crystal; symmetry; system; functional; computed bandgap energy [eV]; experiment
platinum(II) sulfide; P4_2/mmc, tetragonal; (001) plane strained biaxially by +1.5%, remaining dimensions unchanged; GW (G0W0@PBE); 1.26; unstrained PtS (P42/mmc): optical gap = 0.8 eV (300 K, direct)
Pb2CaI6; P3m1, trigonal; -; HSE06@PBE; 3.02; -
alpha-gallium; -; under 4 GPa pressure; GGA-PBE; 0.00; Ga (Cmce) at ambient pressure: band gap = 0 eV (a metal, no gap)
Ga5ScN6; P3m1, trigonal; -; r2SCAN0; 4.02; -
Pb2GaSbO6; P4/mmm, tetragonal; -; r2SCAN+rVV10; 1.45; -
Tl2PbSnIBr5; Pmmm, orthorhombic; -; vdW-DF-C09; 0.53; -
alpha-sodium disulfide; -; +2% (0001) biaxial strain; GGA-PBE; 0.93; -
hafnium silicate; Cmmm, orthorhombic; -; GW (G0W0@PBE); 3.85; HfSiO4 (amorphous): band gap = 6.0 eV